Formula	Case	Theory	Remark	Stable charge with the Fermi level at the VBM of bixbyite In2O3 [e]	Stable charge with the Fermi level at the CBM of bixbyite In2O3 [e]
N occupying one O site near the interface between (001)-oriented bixbyite In2O3 and an amorphous Al2O3 overlayer	2.5 Å inside the bixbyite In2O3 layer, measured from interface 1	DFT-r2SCAN	one site in one model; shallow levels aren't counted	3	-1